Calculated properties

At the r2SCAN meta-GGA level, KRh5P3 (space group P4/nmm, no. 129) shows a formation energy from the elements of -0.79 eV atom⁻¹.
According to HSE06 with spin-orbit coupling, GaB4As5 (space group C2, no. 5) has a calculated energy band gap of 1.52 eV.
At the r2SCAN meta-GGA level, Li3CaLuSiN4 (space group C2/m, no. 12) shows a formation energy from the elements of -1.20 eV atom⁻¹.
At the r²SCAN+rVV10 level, Rb2ClF·2H2O (space group Pmm2) shows a calculated energy band gap of 5.33 eV.